According to vdW-DF2, Se substituting for Cl in Rb2GeCl4Br2 [I4/mmm] (1 in 16) (remark: doubtful: it includes the strain energy of another functional's geometry) has a substitution energy of 2.3 eV.
According to GAM, Ge substituting for Si in Cu7Si [Fm-3m] (1 in 4) has a density of states within about 0.4 eV of the Fermi level of 0.252 states/eV per atom.
At the r2SCAN level, Ni4Mo3Ta3Ru6 [Fmm2] shows a theoretical band gap of 0.0 eV.
According to r2SCAN+D3(BJ), a 2D sheet of NpI3 [Cmcm] (3-layer slab) has an electron affinity of 4.1 eV.
At the r2SCAN level, substitutional niobium on the indium site in rock-salt InSe [Fm-3m] (1 of 16 replaced) shows a lattice constant a of 5.869 Å, a mean distance from the doped site to its 6 nearest neighbours of 2.634 Å and a change in volume per atom of 0.241 %.
At the MACE-MPA-0 (machine-learned potential) level, neutral antisite sulfur on the selenium sublattice in W2SSeTe2 [P3m1] (vs. pure elements, 24 atoms/cell) (remark: doubtful: it includes the strain energy of another functional's geometry) shows a formation energy of -0.3 eV.
According to r2SCAN, substitutional germanium on the arsenic site (site 3 of 4) in Ga4ZnAs4S [R3m] (1 of 16 replaced) has a lattice constant a of 3.969 Å, a lattice constant c of 48.80 Å, a mean distance from the doped site to its 4 nearest neighbours of 2.398 Å and a change in volume per atom of -0.040 %.
According to PBEsol+SOC, the U2N2Te (101) surface [I4/mmm] (7.3 Å thick) has a net magnetic moment of 0.7 μB/atom.
According to HSE06, Sr8Mg4In12Al15Cd [I-4m2] has a density of states within about 0.4 eV of the Fermi level of 0.225 states/eV per atom.
According to r2SCAN, the InSrClBr2 (010) surface [P2_1/m] (7.1 Å thick) has an electron affinity of 1.8 eV.
At the r2SCAN level, a neutral Mg vacancy in Rb2MgMnF6 [Fm-3m] (40-atom cell) shows a mean outward shift of the defect site's first shell of neighbours of 0.286 Å and a largest shift of a host atom of 0.286 Å.
At the PBEsol level, substitutional copper on the zinc site (site 6 of 7) in Zn7CdTe8 [Cm] (1 of 21 replaced) shows a substitution energy of 1.1 eV.